Calculated properties

| Crystal | Case | Method | Effective coordination number of Gd | Mean bond length of Gd [Å] | Effective coordination number of Hf | Mean bond length of Hf [Å] | Effective coordination number of O | Mean bond length of O [Å] |
|---|---|---|---|---|---|---|---|---|
| Gd-doped polar orthorhombic HfO2 (Pca2₁) with Gd on 12.5% of cation sites and charge-compensating vacancies on 3.12% of O sites | epitaxially strained to the (111) plane of the polar phase at 0% biaxial strain, in its own lowest-energy orientation, single Hf28Gd4O62 SQS | r2SCAN+rVV10 | 6.8 | 2.319 | 6.5 | 2.126 | 3.3 | 2.139 |